{"formula": "nickel impurity at the Σ5 (310)[001] symmetric tilt boundary in fcc copper", "case": "occupying Cu lattice sites, 4.95 solutes per nm²", "xc": "r2SCAN + Landauer transport", "remark": "this method missed its lab check on pure metals' clean boundaries; the solute hardly binds there; the solute's site lies off the boundary plane", "ΔγGB (specific resistance change from the clean GB) [fΩ m²]": 0.094, "RA product [fΩ m²]": 0.247, "1 − T̄ (T̄ = mean electron transmission probability) [%]": 22.0, "Landauer G/A [×10¹⁵ S/m²]": 0.8923}
{"formula": "S at the Σ11 (113)[1-10] symmetric tilt grain boundary in fcc Ir", "case": "substituting for Ir, 1.17 solute atoms per nm²", "xc": "r2SCAN + Landauer transport", "remark": "this method missed its lab check on pure metals' clean boundaries; may not be converged", "ΔγGB (specific resistance change from the clean GB) [fΩ m²]": 0.059, "RA product [fΩ m²]": 0.343, "1 − T̄ (T̄ = mean electron transmission probability) [%]": 41.1, "Landauer G/A [×10¹⁵ S/m²]": 1.199}
{"formula": "B-decorated Σ7(321)/[-111] STGB in bcc-Mo", "case": "interstitial site, solute coverage 5.38 atoms/nm²", "xc": "r2SCAN + Landauer transport", "remark": "this method missed its lab check on pure metals' clean boundaries; the solute changed the boundary's structure; may not be converged", "ΔγGB (specific resistance change from the clean GB) [fΩ m²]": 0.118, "RA product [fΩ m²]": 0.885, "1 − T̄ (T̄ = mean electron transmission probability) [%]": 51.3, "Landauer G/A [×10¹⁵ S/m²]": 0.5799}
{"formula": "Zn at the Σ11 (113)[1-10] STGB of Rh (fcc)", "case": "occupying Rh lattice sites, 8.35 solutes per nm²", "xc": "PBEsol + Landauer transport", "remark": "the same calculation in r2SCAN missed its lab check on pure metals' clean boundaries; may not be converged", "ΔγGB (specific resistance change from the clean GB) [fΩ m²]": 0.344, "RA product [fΩ m²]": 0.546, "1 − T̄ (T̄ = mean electron transmission probability) [%]": 56.1, "Landauer G/A [×10¹⁵ S/m²]": 1.028}
{"formula": "θ-CuAl2 (101)[010] STGB containing Mn substituted for Al", "case": "number of solute atoms per unit GB area = 1.08 nm⁻²", "xc": "r2SCAN + Landauer transport", "remark": "this method missed its lab check on pure metals' clean boundaries; a lower structure of the clean boundary exists; what a magnetic solute adds depends strongly on the functional; may not be converged", "ΔγGB (specific resistance change from the clean GB) [fΩ m²]": 0.053, "RA product [fΩ m²]": 0.722, "1 − T̄ (T̄ = mean electron transmission probability) [%]": 41.3, "Landauer G/A [×10¹⁵ S/m²]": 0.5729}
{"formula": "Co substituting for Si at the (011) twin boundary in C54 TiSi2", "case": "solute density 0.88 per nm², axis labels chosen so that a < b < c", "xc": "r2SCAN + Landauer transport", "remark": "this method missed its lab check on pure metals' clean boundaries; what a magnetic solute adds depends strongly on the functional; the functionals differ on the solute's moment; may not be converged", "ΔγGB (specific resistance change from the clean GB) [fΩ m²]": 0.249, "RA product [fΩ m²]": 1.08, "1 − T̄ (T̄ = mean electron transmission probability) [%]": 39.7, "Landauer G/A [×10¹⁵ S/m²]": 0.3690}
{"formula": "hcp Ru asymmetric 70° GB (10 -6 -4 1)/(8 -6 -2 -9) with interstitial S", "case": "rank 3 among 76 sites, lowest MLIP energy first, solute density 0.99 nm⁻²", "xc": "LAK + Landauer transport", "remark": "the same calculation in r2SCAN missed its lab check on pure metals' clean boundaries", "ΔγGB (specific resistance change from the clean GB) [fΩ m²]": 0.028, "RA product [fΩ m²]": 0.793, "mean probability of electron backscattering into the (10 -6 -4 1) grain for incidence from that grain [%]": 52.8, "mean probability of electron backscattering into the (8 -6 -2 -9) grain for incidence from that grain [%]": 58.4, "Landauer G/A [×10¹⁵ S/m²]": 0.7013}
{"formula": "copper impurity at the Σ5 (310)[001] symmetric tilt boundary in fcc aluminum", "case": "interstitial site, solute coverage 0.99 atoms/nm²", "xc": "r2SCAN + Landauer transport", "remark": "this method missed its lab check on pure metals' clean boundaries; may not be converged", "ΔγGB (specific resistance change from the clean GB) [fΩ m²]": -0.002, "RA product [fΩ m²]": 0.343, "1 − T̄ (T̄ = mean electron transmission probability) [%]": 33.0, "Landauer G/A [×10¹⁵ S/m²]": 0.9621}
{"formula": "interstitial O at the asymmetric 52.2° grain boundary (3 -4 0)/(2 -11 10) (Σ75) in CsCl-type RuAl", "case": "site ranked 66 of 127 from the most stable by a learned potential, 0.75 solute atoms per nm²", "xc": "PBEsol + Landauer transport", "remark": "the same calculation in r2SCAN missed its lab check on pure metals' clean boundaries", "ΔγGB (specific resistance change from the clean GB) [fΩ m²]": 0.015, "RA product [fΩ m²]": 1.29, "mean probability of electron backscattering into the (3 -4 0) grain for incidence from that grain [%]": 63.8, "mean probability of electron backscattering into the (2 -11 10) grain for incidence from that grain [%]": 63.9, "Landauer G/A [×10¹⁵ S/m²]": 0.4933}
{"formula": "substitutional P on the Ni site of the Σ9(221)[1-10] symmetric tilt grain boundary in CsCl-type NiAl", "case": "number of solute atoms per unit GB area = 1.35 nm⁻²", "xc": "PBEsol + Landauer transport", "remark": "the same calculation in r2SCAN missed its lab check on pure metals' clean boundaries; a lower structure may exist; may not be converged", "ΔγGB (specific resistance change from the clean GB) [fΩ m²]": -0.030, "RA product [fΩ m²]": 1.03, "1 − T̄ (T̄ = mean electron transmission probability) [%]": 52.3, "Landauer G/A [×10¹⁵ S/m²]": 0.5075}
{"formula": "symmetric (310)[001] tilt GB (Σ = 5) in L1_2-phase Al3Sc decorated with O interstitials", "case": "number of solute atoms per unit GB area = 0.95 nm⁻²", "xc": "LAK + Landauer transport", "remark": "the same calculation in r2SCAN missed its lab check on pure metals' clean boundaries; may not be converged", "ΔγGB (specific resistance change from the clean GB) [fΩ m²]": 0.060, "RA product [fΩ m²]": 1.87, "1 − T̄ (T̄ = mean electron transmission probability) [%]": 51.9, "Landauer G/A [×10¹⁵ S/m²]": 0.2777}
{"formula": "interstitial C at the Σ3 (112)[1-10] symmetric tilt grain boundary in fluorite CoSi2", "case": "number of solute atoms per unit GB area = 0.96 nm⁻²", "xc": "PBEsol + Landauer transport", "remark": "the same calculation in r2SCAN missed its lab check on pure metals' clean boundaries; may not be converged", "ΔγGB (specific resistance change from the clean GB) [fΩ m²]": 0.090, "RA product [fΩ m²]": 1.69, "1 − T̄ (T̄ = mean electron transmission probability) [%]": 58.0, "Landauer G/A [×10¹⁵ S/m²]": 0.3430}